DFT results

[ωB97X-D3(BJ)] gaseous Se(OiPr)2, name: diisopropoxoselenium: Se–O interatomic distance (central atom to ligand) = 1.771 Å, O–Se–O interatomic angle = 103 deg